Simulation summary

We ran r²SCAN on orthorhombic Cu2Au2Ga (No. 36) and found that its ε″ (interband, 3 eV) is 11 and its ε″ (interband, 5 eV) is 5.9.
When tetragonal Ca2PdZn4Ge3 (No. 115) is calculated with r²SCAN, the N_3d(EF) of Ca in states/(eV·Ca atom) is 0.36, the N_4d(EF) of Pd in states/(eV·Pd atom) is 0.18, the N_3d(EF) of Zn in states/(eV·Zn atom) is 0.011, the N_4s(EF) of Ge in states/(eV·Ge atom) is 0.018 and the N_4p(EF) of Ge in states/(eV·Ge atom) is 0.30.
When Sr5Ga5Bi (P-6m2) is calculated with r²SCAN, the plasma frequency is 1.16 eV, the root-mean-square Fermi velocity is 3.34 ×10⁵ m/s, the figure of merit ρ0λ is 129 ×10⁻¹⁶ Ω m², the smallest intraband plasma frequency is 0.99 eV, the maximum plasma frequency is 1.23 eV and the best-axis ρλ is 117 ×10⁻¹⁶ Ω m².
We ran r²SCAN on tetragonal MgTi2Ir2CuAl2 (No. 115) and found that its B0 is 175 GPa.